First-principles data

* Cd2Zn2S3Se (Amm2): DFT-r2SCAN lattice constant a 3.991 Å, lattice constant b 8.035 Å, lattice constant c 11.54 Å